First-principles data

| Crystal | Symmetry | System | Functional | Remark | Result |
|---|---|---|---|---|---|
| NbW2RuO8 | #65 | +4.5% uniaxial strain parallel to [001] | DFT (PBEsol) | doubtful | density of states within about 0.4 eV of the Fermi level 0.337 states/eV per atom |
| NbTa2HfN4 | #156 | 20% unlike-species pairs, P3m1 ordering | r2SCAN meta-GGA | - | density of states within about 0.4 eV of the Fermi level 0.218 states/eV per atom |
| V5B2Si | I4/mcm | +1% biaxial strain in the (001) plane | DFT (PBEsol) | - | density of states within about 0.4 eV of the Fermi level 0.493 states/eV per atom; energy relative to the unstrained cell 3.525 meV/atom; mean in-plane stress, positive in tension 5.162 GPa |
| TaMo5N6 | C2/m | at 4 GPa | DFT (PBEsol) | - | density of states within about 0.4 eV of the Fermi level 0.426 states/eV per atom |